| formula | system | method | remark | peak cross-section of the O K-edge absorption (1st of 3 peaks) [Mb] | peak cross-section of the O K-edge absorption (2nd of 3 peaks) [Mb] | peak cross-section of the O K-edge absorption (3rd of 3 peaks) [Mb] |
|---|---|---|---|---|---|---|
| amorphous InGaZnO4 | O atom (neighbours Ga at 1.83 Å (which has 4 O), In at 2.07 Å (6 O), In at 2.13 Å (6 O)), defect-free, quenched sample 8, rearranged to a lower form, 1 eV broadening, energy scale calibrated to ZnO's measured peak | r2SCAN with half a core hole | not checked against measurements; a learned potential made the glass | 0.79 | 1.00 | 0.59 |